{"formula": "monoclinic Sc4Ga2Ge3O15", "sg": "Cc", "xc": "r2SCAN", "bulk modulus [GPa]": 158}